| Compound | Symmetry | Case | Theory | Remark | E_form [eV] |
|---|---|---|---|---|---|
| BaPtZnGa | R3m | neutral Ga antisite on the Pt site (GaPt), 32-atom simulation cell, with respect to the elemental phases | GGA-PBEsol | doubtful | 1.48 |
| cubic BP | - | neutral P-site vacancy (VP), in the boron-rich limit, using a cell of 32 atoms | PBE+D3(BJ) | doubtful: it includes the strain energy of another functional's geometry | 5.19 |
| InAl₄P₅ | Cm | neutral native Al interstitial (Alᵢ), 30-atom simulation cell, with respect to the elemental phases | SevenNet-l3i5 (machine-learned potential) | - | 2.41 |
| Cd₂SiMoO₇ | Cm | neutral O-site vacancy (VO) (site 4 of 5), 33-atom simulation cell, with respect to the elemental phases | GGA-PBEsol | - | 5.43 |
| CoPt₃Ge₂Si₂ | Pm | neutral Co antisite on the Si site (CoSi) (6-fold site), 32-atom simulation cell, with respect to the elemental phases | r²SCAN | doubtful: it includes the strain energy of another functional's geometry | 1.91 |
| HAl₅O₈ | P6₃mc | neutral O-site vacancy (VO) (site 3 of 4), 28-atom simulation cell, with respect to the elemental phases | GGA-PBE | - | 6.68 |
| SnGeSSe | Pm | neutral Se antisite on the S site (SeS) (next to 3 Sn), 32-atom simulation cell, with respect to the elemental phases | rev-vdW-DF2 | - | 0.28 |
| Mo₄SSe₄Te₃ | P3m1 | neutral Se antisite on the Te site (SeTe) (site 1 of 3), 48-atom simulation cell, with respect to the elemental phases | PBE+D3(BJ) | - | -0.73 |
| HfTi₃Si₄ | Pm | neutral Si-site vacancy (VSi) (site 3 of 4), 32-atom simulation cell, with respect to the elemental phases | PET-OMat-S (machine-learned potential) | - | 2.45 |
| monoclinic GaTe | C2/m | neutral Te-site vacancy (VTe) (site 3 of 3), in the gallium-rich limit, using a cell of 36 atoms | PBE+D3 | doubtful: it includes the strain energy of another functional's geometry | 1.58 |
| MgSc₄CdAl₂ | R3̄m | neutral Al antisite on the Cd site (AlCd), 32-atom simulation cell, with respect to the elemental phases | r²SCAN | - | -0.34 |
| CuNiSe₂ | P3m1 | neutral Se antisite on the Cu site (SeCu) (site 1 of 3), 36-atom simulation cell, with respect to the elemental phases | PET-OMat-S (machine-learned potential) | - | 0.93 |
| Sn₃Ge₄Si₅ | P3m1 | neutral Si antisite on the Ge site (SiGe) (site 2 of 4), 36-atom simulation cell, with respect to the elemental phases | optB88-vdW | doubtful: it includes the strain energy of another functional's geometry | 0.03 |
| B1 CsF | - | neutral interstitial H atom (Hᵢ), in the fluorine-rich limit, using a cell of 32 atoms | LDA | doubtful: it includes the strain energy of another functional's geometry | 2.53 |
| SnSi2Ge3 | Cm | neutral Si vacancy (site 1 of 3), 36-atom cell, from the pure elements | r²SCAN | doubtful | 2.10 |
| 2H-SiC | P63mc | neutral Si-on-C antisite, 36-atom cell, C-rich | PET-OMat-S (machine-learned potential) | - | 4.52 |